Simulation summary

When Si at the Ge position (SiGe) in germanium disulfide [P4_2/nmc, No. 137] (sublattice concentration 1/8) is calculated with MACE-MPA-0+D3(BJ) (machine-learned potential), the ΔE_sub is -0.98 eV.

When Sc4Co2Cu [R-3m] is calculated with MACE-MPA-0 (machine-learned potential), the wavenumber of the lowest-lying optical phonon at the Brillouin zone centre (negative if imaginary) is 95.37 1/cm.